Calculated properties

wurtzite ZnO containing 25 at.% beryllium relative to total cations, fully relaxed Zn<sub>36</sub>Be<sub>12</sub>O<sub>48</sub> supercell, one special quasi-random structure / r²SCAN+rVV10 (remark: not checked against measurements) / a 3.089 Å / c lattice parameter 4.976 Å
4H-SiC (space group P63mc), Rh on Si's site, on the hexagonal site of Si, net spin 1 μB at charge 0 and 2 μB at charge -1 / HISS (remark: such barriers missed their lab check, and real ones can be far lower) / ΔE<sub>b</sub> for e⁻ capture (Marcus), initial charge state 0 0.64 eV
one ruthenium adatom on unsupported graphene with a 555–777 reconstructed divacancy / HSE06+rVV10 on r²SCAN+rVV10 geometries (remark: not checked against measurements) / barrier to cross the sheet from its landing position 3.52 eV
θ-CuAl<sub>2</sub>, Ru on the Cu site / RPBE (remark: not checked against measurements) / algebraically smallest eigenvalue of P<sub>ij</sub>, the elastic dipole tensor (positive if the crystal expands) 1.3 eV / intermediate principal elastic dipole component (sign convention: positive = expansive) 1.9 eV / P<sub>1</sub> (elastic dipole principal values ordered P<sub>1</sub> ≥ P<sub>2</sub> ≥ P<sub>3</sub>, positive for dilatation of the crystal) 1.9 eV
oxygen vacancy near the a-Al<sub>2</sub>O<sub>3</sub>/a-In<sub>3</sub>GaZn<sub>2</sub>O<sub>8</sub> interface, 3-coordinated site (all Al) in amorphous Al<sub>2</sub>O<sub>3</sub>, 3.2 Å away from interface 2 / HISS (remark: one site in one model; shallow levels aren't counted; a nearby site is lower; a lower state of another sort isn't counted; a lower structure may be missing) / charge state stable throughout the band gap of amorphous In<sub>3</sub>GaZn<sub>2</sub>O<sub>8</sub> 2 e
rearranged form of amorphous HfO2 with F, after adsorbing 0.8 HF per nm², removal of one surface atom as HfF4(g), 1.20 nm² cell / RPBE//r²SCAN+rVV10 (remark: not checked against measurements; an upper bound; one patch of a glass that a learned potential made) / lowest-energy removal cost among the sites examined, any ligands taken off the surface 2.08 eV
surface reaction MoF<sub>5</sub>_ads + H_ads → MoF<sub>4</sub>_ads + HF_ads on Si-terminated Mo<sub>3</sub>Si(110) / harmonic transition-state theory on r²SCAN+rVV10//rev-vdW-DF2 (remark: the same calculation in rev-vdW-DF2 missed its lab check on barriers; a lower path, on which other bonds change too, may exist) / log10 k<sub>fwd</sub> (s⁻¹ per site, unit coverages) at 200 °C 1.2 / log10 k<sub>fwd</sub> (s⁻¹ per site, unit coverages) at 300 °C 3.4 / log10 k<sub>fwd</sub> (s⁻¹ per site, unit coverages) at 400 °C 5.0
solid C10H32Si6 (SMILES C[SiH]1[Si](C)(C)[Si](C)(C)[SiH](C)[Si](C)(C)[Si]1(C)C), molecular crystal, space group P21/c, 2 formula units per primitive cell / r²SCAN+rVV10//rev-vdW-DF2 (remark: the same calculation in rev-vdW-DF2 missed its lab check on differences between like compounds) / static sublimation energy without vibrational contributions 105.8 kJ/mol / heat of sublimation at 298 K 101.6 kJ/mol
t-phase HfO<sub>2</sub> (space group P42/nmc) with 6.25 cation% Al and 6.25 cation% Nb, fully relaxed Hf<sub>28</sub>Al<sub>2</sub>Nb<sub>2</sub>O<sub>64</sub> supercell, one special quasi-random structure / HSE06 hybrid DFT (remark: the same calculation in r2SCAN+rVV10 missed its lab check; the tetragonal cell is distorted, and is tetragonal only on average; the cell is held, and may deform if free) / mean static k value at fixed strain 22.4 / lowest principal static κ at fixed strain 16.1 / intermediate principal value of the clamped static dielectric tensor 24.3 / largest principal low-frequency dielectric constant, clamped (fixed strain) 26.8
nitrogen substituting for oxygen in amorphous indium gallium zinc oxide (In:Ga:Zn = 2:2:1), O site, d(Ga–O) = 1.82, 1.86 Å and d(Zn–O) = 1.95 Å in the defect-free cell / DD-PBE0 (remark: a learned potential made the glass; not checked against measurements, and a related check on crystals missed; a single hole may be bound too weakly; one site in one model) / E<sub>c</sub> − ε(+/0) 1.39 eV / E<sub>c</sub> − ε(0/−) 0.48 eV / ε(+/0) − E<sub>v</sub> 2.05 eV / ε(0/−) − E<sub>v</sub> 2.96 eV
amorphous Ga<sub>2</sub>O<sub>3</sub>, Ga atom (bonded to 5 O; 3.95 Å from the defect) at interstitial H (charge +1; as a hydroxyl; nearest metals Ga at 2.4 Å, Ga at 2.4 Å, Ga at 2.7 Å, Ga at 2.7 Å and Ga at 2.7 Å) / r2SCAN meta-GGA (remark: not checked against measurements; a learned potential made the glass; without the cell's charged background, about 0.2 eV higher per unit of positive charge; with the core hole its sign may differ) / initial-state ΔBE(Ga 1s) vs. the Ga mean in the defect-free film 0.46 eV / initial-state Ga 1s core-level binding energy shift relative to the same atom in the defect-free structure -0.07 eV
Co(tmeda)Cl<sub>2</sub>* + Al(C<sub>2</sub>H<sub>5</sub>)<sub>3</sub>* → Co(tmeda)Cl* + Al(C<sub>2</sub>H<sub>5</sub>)<sub>3</sub>Cl* on the Al/Co-terminated CoAl(110) surface, tmeda: tetramethylethylenediamine / optB88-vdW//rev-vdW-DF2 (remark: this method puts whole depositions too far uphill) / reaction energy E<sub>rxn</sub>, non-interacting separate adsorbates -0.42 eV
gas-phase reaction Ge(OEt)4 + H2S → Ge(OEt)3(SH) + EtOH / transition-state theory on r²SCAN-D4//PBE0-D3(BJ) (remark: not checked against measurements; the barrier from the reactants' complex may be much higher) / log10 of the pseudo-first-order rate coefficient (s⁻¹) at 200 °C under 100 Pa of the co-reactant -4.4 / log10 of the pseudo-first-order rate coefficient (s⁻¹) at 300 °C under 100 Pa of the co-reactant -3.2 / log10 of the pseudo-first-order rate coefficient (s⁻¹) at 400 °C under 100 Pa of the co-reactant -2.4
gas-phase dissociative ionization e⁻ + IrMeCl → IrMe + Cl⁺ + 2 e⁻ / ωB97M-V//ωB97X-D3(BJ) (remark: not checked against measurements; a ground state's spin is unsure) / reaction threshold energy from thermochemistry at 0 K 16.34 eV
wurtzite Al<sub>0.75</sub>Sc<sub>0.25</sub>N containing 8.33 at.% boron relative to total cations, (0001) film, biaxial strain ε = +1%, one Al<sub>32</sub>Sc<sub>12</sub>B<sub>4</sub>N<sub>48</sub> quasirandom cell, no domain walls / DFT (PBEsol) (remark: the same calculation in r2SCAN+rVV10 missed its lab check) / effective piezoelectric coefficient d<sub>33</sub>,f of a clamped film along the film normal 13.88 pm/V
an adlayer of AlCl on Al-terminated Al3Ti(110), 1.4 nm² cell / optB88-vdW//rev-vdW-DF2 (remark: not checked against measurements) / mean adsorption energy (per adsorbate, negative for favorable adsorption) at a surface density of 0.7 nm⁻² -1.98 eV / mean adsorption energy (per adsorbate, negative for favorable adsorption) at a surface density of 2.9 nm⁻² -1.93 eV / mean adsorption energy (per adsorbate, negative for favorable adsorption) at a surface density of 5.7 nm⁻² -1.90 eV / mean adsorption energy (per adsorbate, negative for favorable adsorption) at a surface density of 7.1 nm⁻² -1.88 eV / mean adsorption energy (per adsorbate, negative for favorable adsorption) at a surface density of 10.0 nm⁻² -1.73 eV
dissociative attachment process e + SiHF<sub>2</sub>Cl → H + SiF<sub>2</sub>Cl⁻ in the gas phase / ωB97M-V//ωB97X-D3(BJ) (remark: not checked against measurements) / reaction threshold energy from thermochemistry at 0 K 1.39 eV
wurtzite GaN (space group P6<sub>3</sub>mc), F on the N site, charge +1, spin 1/2, about Cs symmetry, nucleus: Ga with 3 N at 1.90 to 1.91 Å and 1 F at 2.07 Å, 3.44 Å from the atom with the most spin, mean of 2 alike / DD-PBE0 on HSE06 geometries (remark: this charge is never the stable one) / e²qQ/h for ⁶⁹Ga 75.1 MHz / Voronoi spin population of the atom 0.037 electrons
bare TiSi<sub>2</sub> (C54) (001), tricarbonyl(cycloheptatriene)molybdenum adsorbed, 1.57 nm² slab cell, gas phase at 10 Pa / transition-state theory on r²SCAN+rVV10 (remark: not checked against measurements; a lower, reacted state exists; includes a rearrangement of the surface; the adsorbed molecule has a nearly broken bond; the slab has a lower form) / log10 of the equilibrium fractional coverage of the molecular (non-dissociated) precursor state at 250 °C, ignoring its reactions 0.0
bare TiN(100), reaction IMe → C5H7N2* + H* (by C-H scission, on the surface's metal atoms; IMe = 1,3-dimethylimidazol-2-ylidene), 1.16 nm² cell / rev-vdW-DF2//r²SCAN+rVV10 (remark: not checked against measurements) / E(adsorbed products) − E(separated reactants) -1.03 eV
one Sn atom on a free-standing pristine PtS<sub>2</sub> monolayer with the octahedral 1T structure / rev-vdW-DF2 on r²SCAN+rVV10 geometries (remark: the same calculation in r2SCAN+rVV10 missed its lab check; may not be converged) / binding energy at the most stable site, relative to the free atom (positive = bound) 2.08 eV / energy at the penetration transition state, referenced to the free atom 0.78 eV
Cu (space group Fm-3m), interstitial P / RPBE + defect scattering theory (remark: a host atom left its site as it relaxed) / residual resistivity per atomic percent in the dilute limit 9.36 μΩ cm per at.%
otherwise H-covered Si(110), band of the antisymmetric stretch of H bonded to two Si (one mode per cell) at the reacting site after the step SiH3* → SiH* + H2(g) (at two bonded surface atoms (Si-SiH3 and Si-H)), 1.3 nm² cell / DFT (PBEsol) (remark: the product may have lower forms) / harmonic vibrational wavenumber ν̃ 1555 cm⁻¹
N(Si)2 dangling-bond defect near the Si(001)/Si<sub>2</sub>N<sub>2</sub>O interface, 4.7 Å into the amorphous Si2N2O from interface 2, total charge +1, reaction: N-H + H on an anion → bare N + H2 / r2SCAN meta-GGA (remark: one path at one site in one model; more than one step, with one saddle converged; only H's modes are counted; not checked against measurements) / ZPE correction to E<sub>a</sub>,fwd with ordinary hydrogen (protium) -0.343 eV / zero-point energy correction to the forward activation energy, with deuterium -0.242 eV / zero-point vibrational energy correction to the reverse activation barrier, ordinary hydrogen (¹H) -0.155 eV / zero-point energy correction to the reverse barrier for deuterium -0.110 eV / zero-point energy correction to the reaction energy, with hydrogen -0.188 eV / ΔZPE of reaction for D -0.133 eV